Computed values

r²SCAN shifted to the HSE06 gap gives Cs2Ce(AsO4)2 in I41/amd a zero-frequency electronic refractive index of 1.82, an optical permittivity ε_opt of 3.30, a RI at 589 nm of 1.90, a zero-frequency electronic birefringence Δn(0) of 0.041, a Δn(589 nm) of 0.053 and an Abbe no. of 10.